Simulation summary

m-hafnium dioxide, nitrogen-zirconium pair (N_O–Zr_Hf), charge +2, spin 1/2, on the O site with 3 Hf at a mean 2.08 Å, about C1 symmetry, nucleus: O with 3 Hf at 2.05 to 2.11 Å, 2.69 Å from the atom with the most spin; r2SCAN on HSE06 geometries; electric quadrupole interaction constant eQV_zz/h of O-17: -0.79 MHz; site spin magnetisation (Voronoi-cell integration): 0.032 electrons
bixbyite In2O3 [Ia-3], Hf on In's site next to a vacancy of In, charge -1, spin 1/2, on the In site with 6 O at a mean 2.18 Å and the In site with 6 O at a mean 2.19 Å, about C1 symmetry, nucleus: O with 4 In at 2.16 to 2.22 Å, 2.66 Å from the atom with the most spin; HSE06 (remark: this charge is never the stable one; the sign means little, as η is near 1); electric quadrupole interaction constant eQV_zz/h of O-17: -1.35 MHz; quadrupole asymmetry parameter: 0.98
α-Al2O3 [R-3c], C on O's site next to Y on Al's site, charge -1, spin 1/2, about C1 symmetry, nucleus: O with 4 Al at 1.85 to 2.04 Å, 2.66 Å from the atom with the most spin; r2SCAN on HSE06 geometries; electric quadrupole interaction constant eQV_zz/h of O-17: 2.78 MHz; site spin magnetisation (Voronoi-cell integration): 0.040 electrons
HfZrO4 [Pc], Ti on Hf's site next to Y on Zr's site, polar orthorhombic phase, Hf and Zr in alternate (001) planes, charge 0, spin 1/2, about C1 symmetry, nucleus: O with 2 Hf at 2.07 to 2.12 Å, 1 Zr at 2.21 Å and 1 Y at 3.02 Å, 2.78 Å from the atom with the most spin; r2SCAN on HSE06 geometries (remark: a lower, rearranged state exists); electric quadrupole interaction constant eQV_zz/h of O-17: 0.78 MHz; site spin magnetisation (Voronoi-cell integration): 0.036 electrons